Simulation summary

crystal; symmetry; functional; result; measured
Li2Mn3O8Sb; C2/m; r²SCAN+U; mass per unit volume 4.63 g/cm³; -
Cu3LiO4; Cmmm; r2SCAN meta-GGA; "mass per unit volume 5.57 g/cm³; energy relative to the most stable decomposition products 82 meV/atom; E_coh per atom 4.02 eV atom⁻¹"; -
CsVN2; Cmce; r²SCAN+rVV10; "mass per unit volume 4.42 g/cm³; energy relative to the most stable decomposition products 40 meV/atom; E_coh per atom 4.81 eV atom⁻¹"; -
Co3Ni4Sn; Fmmm; r2SCAN meta-GGA; "mass per unit volume 9.32 g/cm³; energy relative to the most stable decomposition products 141 meV/atom; E_coh per atom 4.44 eV atom⁻¹; DOS at the Fermi level 0.59 per eV per atom"; -
NbGaAl6; P4/mmm; r2SCAN meta-GGA; "mass per unit volume 4.21 g/cm³; energy relative to the most stable decomposition products 134 meV/atom; E_coh per atom 3.96 eV atom⁻¹; DOS at the Fermi level 0.45 per eV per atom"; -
KMnO2; I-42d; DFT (PBE); "mass per unit volume 3.34 g/cm³; energy relative to the most stable decomposition products 94 meV/atom; E_coh per atom 4.35 eV atom⁻¹; DOS at the Fermi level 0.18 per eV per atom"; -
BCNiY; P4/nmm; r2SCAN meta-GGA; "mass per unit volume 5.88 g/cm³; energy relative to the most stable decomposition products -28 meV/atom; E_coh per atom 6.25 eV atom⁻¹; DOS at the Fermi level 0.17 per eV per atom"; -
HfPdZr; Fmmm; DFT (PBE); "mass per unit volume 10.33 g/cm³; energy relative to the most stable decomposition products 36 meV/atom; E_coh per atom 5.90 eV atom⁻¹; DOS at the Fermi level 1.24 per eV per atom"; -
high-pressure CoLiO4P; -; r²SCAN+U; "mass per unit volume 3.89 g/cm³; energy relative to the most stable decomposition products -4 meV/atom"; -
ZrPdSn; F-43m; DFT (PBE); "mass per unit volume 8.05 g/cm³; energy relative to the most stable decomposition products -118 meV/atom; E_coh per atom 5.15 eV atom⁻¹"; density = 8.32 g/cm³ (AgAsMg type, powder, X-ray density)
MgMnNi2; Fm-3m; DFT (PBE); "mass per unit volume 6.27 g/cm³; energy relative to the most stable decomposition products 86 meV/atom; E_coh per atom 3.82 eV atom⁻¹; DOS at the Fermi level 0.70 per eV per atom"; -
CoNi8Y3; R-3m; r2SCAN meta-GGA; "mass per unit volume 7.77 g/cm³; energy relative to the most stable decomposition products 31 meV/atom; E_coh per atom 4.82 eV atom⁻¹; DOS at the Fermi level 0.93 per eV per atom"; -
BiLi2Na; Fm-3m; r2SCAN meta-GGA; "mass per unit volume 4.85 g/cm³; energy relative to the most stable decomposition products -9 meV/atom; E_coh per atom 2.23 eV atom⁻¹"; -
Au3Er11; P21/m; r2SCAN meta-GGA; "mass per unit volume 10.68 g/cm³; DOS at the Fermi level 0.74 per eV per atom"; -
LaCo4Ni; P-6m2; r2SCAN meta-GGA; "mass per unit volume 8.27 g/cm³; energy relative to the most stable decomposition products 107 meV/atom; E_coh per atom 4.56 eV atom⁻¹; DOS at the Fermi level 0.70 per eV per atom"; -
BCoFe; P6222; r2SCAN meta-GGA; "mass per unit volume 7.87 g/cm³; energy relative to the most stable decomposition products 39 meV/atom; E_coh per atom 5.41 eV atom⁻¹; DOS at the Fermi level 0.45 per eV per atom"; -
Pb2GeSiO6; R3; r²SCAN+rVV10; "mass per unit volume 6.97 g/cm³; energy relative to the most stable decomposition products 52 meV/atom; E_coh per atom 5.21 eV atom⁻¹"; -
B2BeCo; Pmc21; r2SCAN meta-GGA; "mass per unit volume 5.07 g/cm³; E_coh per atom 5.32 eV atom⁻¹; DOS at the Fermi level 0.40 per eV per atom"; -
LaAcNi2O5; P4/mmm; r²SCAN+U+rVV10; "mass per unit volume 8.12 g/cm³; energy relative to the most stable decomposition products 63 meV/atom"; -
LiCo3CrO5; C2; r²SCAN+U; "mass per unit volume 5.65 g/cm³; energy relative to the most stable decomposition products 39 meV/atom"; -
TlBiO2; P31; r2SCAN meta-GGA; "mass per unit volume 7.32 g/cm³; E_coh per atom 3.43 eV atom⁻¹"; -
Cu4S5Sn; I-4m2; r2SCAN meta-GGA; "mass per unit volume 4.64 g/cm³; E_coh per atom 3.64 eV atom⁻¹; DOS at the Fermi level 0.511 per eV per atom"; -
RbCd2Zn2Sb3; R-3m; r²SCAN+rVV10; "mass per unit volume 5.64 g/cm³; energy relative to the most stable decomposition products 23 meV/atom; E_coh per atom 2.12 eV atom⁻¹"; -
Eu2MgZn; Fm-3m; DFT (PBE); "mass per unit volume 5.65 g/cm³; energy relative to the most stable decomposition products 36 meV/atom; E_coh per atom 1.79 eV atom⁻¹; DOS at the Fermi level 0.85 per eV per atom"; -